{"formula": "As3 La2 Pd4 Te1", "sg": "P-4m2", "xc": "PET-OMAD-S (machine-learned potential)", "remark": "doubtful: it relaxed to a cell whose proportions differ from the given one's by over 8%", "stiffness matrix element C44 [GPa]": 27.34, "ν_VRH": 0.402}
{"formula": "Al1 Cr1 N2 Ti4", "sg": "P-6m2", "xc": "PET-OMat-S (machine-learned potential)", "stiffness matrix element C44 [GPa]": 34.68, "ν_VRH": 0.393, "aggregate compressional wave velocity VP [km/s]": 6.687, "transverse acoustic velocity vT in polycrystalline form [km/s]": 2.811, "Debye temperature ΘD from the average sound velocity [K]": 403.8}
{"formula": "rubidium copper trifluoride", "sg": "I4/mcm", "xc": "SevenNet-l3i5 (machine-learned potential)", "stiffness matrix element C44 [GPa]": 24.54, "ν_VRH": 0.259, "aggregate compressional wave velocity VP [km/s]": 3.436, "transverse acoustic velocity vT in polycrystalline form [km/s]": 1.959, "Debye temperature ΘD from the average sound velocity [K]": 262.4}
{"formula": "As1 Ca1 Cu1", "sg": "P-62m", "xc": "MACE-MPA-0 (machine-learned potential)", "stiffness matrix element C44 [GPa]": 44.49, "ν_VRH": 0.279, "aggregate compressional wave velocity VP [km/s]": 4.591, "transverse acoustic velocity vT in polycrystalline form [km/s]": 2.541, "Debye temperature ΘD from the average sound velocity [K]": 314.3}
{"formula": "CaPd2NiGa4", "sg": "R-3m", "xc": "PET-OMat-S (machine-learned potential)", "stiffness matrix element C44 [GPa]": 21.26, "ν_VRH": 0.376, "aggregate compressional wave velocity VP [km/s]": 3.826, "transverse acoustic velocity vT in polycrystalline form [km/s]": 1.708, "Debye temperature ΘD from the average sound velocity [K]": 221.1}
{"formula": "Hf3 Ru1 Zn2", "sg": "P4/mmm", "xc": "MACE-MPA-0 (machine-learned potential)", "stiffness matrix element C44 [GPa]": 66.84, "ν_VRH": 0.318, "aggregate compressional wave velocity VP [km/s]": 4.129, "transverse acoustic velocity vT in polycrystalline form [km/s]": 2.131, "Debye temperature ΘD from the average sound velocity [K]": 272.8}
{"formula": "Co1 Mo1 Ta2", "sg": "P4/mmm", "xc": "EAM (force field)", "stiffness matrix element C44 [GPa]": 87.91, "ν_VRH": 0.342, "aggregate compressional wave velocity VP [km/s]": 4.423, "transverse acoustic velocity vT in polycrystalline form [km/s]": 2.167, "Debye temperature ΘD from the average sound velocity [K]": 289.7}
{"formula": "Fe2 Ru2 V3", "sg": "R-3m", "xc": "SevenNet-0 (machine-learned potential)", "stiffness matrix element C44 [GPa]": 28.80, "ν_VRH": 0.409, "aggregate compressional wave velocity VP [km/s]": 5.554, "transverse acoustic velocity vT in polycrystalline form [km/s]": 2.179, "Debye temperature ΘD from the average sound velocity [K]": 316.4}
{"formula": "As1 H1 K1 Na1", "sg": "P3m1", "xc": "DFT-PBEsol", "stiffness matrix element C44 [GPa]": 4.16, "ν_VRH": 0.283, "aggregate compressional wave velocity VP [km/s]": 3.472, "transverse acoustic velocity vT in polycrystalline form [km/s]": 1.911, "Debye temperature ΘD from the average sound velocity [K]": 220.0}
{"formula": "Cs2 H4 Pd1", "sg": "I4/mmm", "xc": "HISS", "stiffness matrix element C44 [GPa]": 5.21, "ν_VRH": 0.314, "aggregate compressional wave velocity VP [km/s]": 2.332, "transverse acoustic velocity vT in polycrystalline form [km/s]": 1.214, "Debye temperature ΘD from the average sound velocity [K]": 138.7}
{"formula": "Br5 Cl1 Cs2 Ir1", "sg": "I4mm", "xc": "MACE-MPA-0 (machine-learned potential)", "stiffness matrix element C44 [GPa]": 5.95, "ν_VRH": 0.281, "aggregate compressional wave velocity VP [km/s]": 1.976, "transverse acoustic velocity vT in polycrystalline form [km/s]": 1.091, "Debye temperature ΘD from the average sound velocity [K]": 108.8}
{"formula": "half-Heusler TaCoSn", "sg": "F-43m", "xc": "DFT-PBEsol", "stiffness matrix element C44 [GPa]": 81.22, "ν_VRH": 0.282, "aggregate compressional wave velocity VP [km/s]": 5.122, "transverse acoustic velocity vT in polycrystalline form [km/s]": 2.821, "Debye temperature ΘD from the average sound velocity [K]": 363.9}